Simulation summary

| crystal | symmetry | system | theory | result |
|---|---|---|---|---|
| HfTi<sub>2</sub>O | C2/c | - | DFT-r2SCAN | E<sub>f</sub> -1.47 eV atom⁻¹ |
| MgCrVO<sub>4</sub> | Imma | - | r2SCAN+U | largest atom-resolved magnetic moment 2.43 Bohr magnetons; energy by which FM order is favored over the best competing order -31 meV per magnetic atom |
| Na3OI | Pm-3m | - | DFT-r2SCAN | E<sub>f</sub> -1.43 eV atom⁻¹ |
| CaMo<sub>2</sub>O<sub>4</sub> | Fd-3m | - | r2SCAN+U | D<sub>calc</sub> 5.15 g/cc; energy above the lowest-energy combination of other phases 34 meV atom⁻¹ |
| AgIn2AsSe2 | I-4m2 | (001) surface | DFT-r2SCAN | ionization potential 5.34 eV |
| Sb<sub>2</sub>TeBr | R-3m | (0001) surface plane | r2SCAN+rVV10 | ionization potential 5.34 eV |
| Ti<sub>2</sub>TcNi | Fm-3m | - | DFT-r2SCAN | largest atom-resolved magnetic moment 0.41 Bohr magnetons; saturation magnetization 0.00 T; absolute spin polarisation at the Fermi level 0.00 %; energy by which FM order is favored over the best competing order -5 meV per magnetic atom |
| LuGaO<sub>3</sub> | P6<sub>3</sub>cm | - | PBE0, of the electrons alone, at long wavelengths | birefringence Δn 0.004; index of refraction (n) 1.928 |
| Nb<sub>3</sub>Mo<sub>3</sub>Al<sub>2</sub> | Pmm2 | - | DFT-r2SCAN | calculated energy gap 0.00 eV |
| La2(CN2)NCl | Cmmm | - | DFT-HSE06 | calculated energy gap 2.74 eV |
| ZnIn<sub>2</sub>Se<sub>4</sub> | P-3m1 | temperature: 300 | Boltzmann equation in the hybrid HSE06+D3 | mean phonon thermal conductivity at 300 K from Boltzmann transport with the HSE06 hybrid functional 3.64 W m⁻¹ K⁻¹; lowest directional lattice thermal conductivity at 300 K from the Boltzmann transport equation with HSE06 0.96 W m⁻¹ K⁻¹; lattice thermal conductivity anisotropy ratio κ<sub>max</sub>/κ<sub>min</sub> at 300 K (BTE, HSE06) 5.18; average phonon linewidth-to-frequency ratio at 300 K from the Boltzmann transport equation with HSE06 3.11 %; off-diagonal share of the lattice thermal conductivity at 300 K in an HSE06 BTE calculation 3.41 % |
| Cd3SeS2 | Imm2 | - | DFT-r2SCAN | net magnetic moment μ 0.00 μ_B/atom |